We ran PBE on lead metasilicate (PbSiO3) (Pm-3m) (lattice fixed to that of PbGeO3) and found that its lowest q = 0 optical phonon frequency ν_opt (minus sign if imaginary) is -257.9 cm⁻¹.
When h-BN-type magnesium oxide (at 8 GPa) is calculated with rigid-ion Morse (force field), the lowest q = 0 optical phonon frequency ν_opt (minus sign if imaginary) is 262.2 cm⁻¹.